| Formula | Case | Method | Remark | Ionisation potential shift relative to the clean slab (measured from the bulk valence band maximum, averaged over the two faces) [eV] |
|---|---|---|---|---|
| a free-standing (011) film of 8 cation layers cut from polar orthorhombic (Pca21) HfO2 | polar axis c, with 1 × (3 O replaced by 2 N) on each face per 37 Å² cell | one-shot HSE06 on r2SCAN+rVV10 orbitals and geometries | not checked against measurements; the bare film is only metastable | 0.49 |
| polar o-phase (Pca21) ZrO$_2$ (010) film with 2 layers of metal ions and vacuum on both sides | P ∥ c, 2 H$_2$O(ads) per face, 27 Å² cell | one-shot HSE06 on r2SCAN+rVV10 orbitals and geometries | not checked against measurements; the bare film is only metastable; sensitive to the arrangement of H | -0.19 |